First-principles data

* perovskite LiNiH₃, neutral v_{Ni} defect, 40-atom simulation cell: DFT-r2SCAN density of states within about 0.4 eV of the Fermi level 0.133 states/eV per atom
* Ba₃InO in R3̄m, Sn_{In} defect, 1 out of 7: DFT-r2SCAN density of states within about 0.4 eV of the Fermi level 0.689 states/eV per atom
* Hf₂Ta₄NbC₇ in I4mm, B_{C} defect (site 7 of 7), B doping level: 7.14%: vdW-DF2 density of states within about 0.4 eV of the Fermi level 0.311 states/eV per atom
* tungsten diarsenide (WAs₂) in C2/m, Re_{W} defect, 1 out of 12: DFT-PBEsol density of states within about 0.4 eV of the Fermi level 0.388 states/eV per atom
* niobium hemicarbide (Nb₂C) in P3̄m1, Ga_{Nb} defect, 1 out of 18: MS0 density of states within about 0.4 eV of the Fermi level 0.405 states/eV per atom
* Hf3Zr4TiN8 in Cm, neutral Zr vacancy (site 3 of 4), 48-atom cell: TM density of states within about 0.4 eV of the Fermi level 0.309 states/eV per atom
* Zr₂TiIr₂RhIn₃ in Amm2: DFT-HSE06 (remark: doubtful: the average over energy may be far from the value at the Fermi level itself, and can even change the other way) density of states within about 0.4 eV of the Fermi level 0.251 states/eV per atom
* IrWO₅ in Amm2, N_{O} defect (next to 2 W), N doping level: 2.86%: DFT-PBEsol density of states within about 0.4 eV of the Fermi level 0.256 states/eV per atom
* alpha-Ta2C in P-3m1, Ga substituting for Ta, 16.7% Ga: DFT-r2SCAN density of states within about 0.4 eV of the Fermi level 0.353 states/eV per atom
* Y₂MnPt₃Al₄ in P4̄m2: HSE12s density of states within about 0.4 eV of the Fermi level 0.494 states/eV per atom, spin polarisation near the Fermi level -1.65 %, largest spin moment on one atom 4.352 μB
* Sr₂Cu₄SnGe₃ in P4̄m2, neutral v_{Sn} defect, 40-atom simulation cell: optPBE-vdW density of states within about 0.4 eV of the Fermi level 0.433 states/eV per atom
* Ru₇CoAl₈ in Cmmm, neutral Co_{Al} defect (next to 8 Ru), 32-atom simulation cell: DFT-PBEsol density of states within about 0.4 eV of the Fermi level 0.801 states/eV per atom, spin polarisation near the Fermi level -7.58 %, net spin moment of the cell 1.537 μB, largest spin moment on one atom 1.204 μB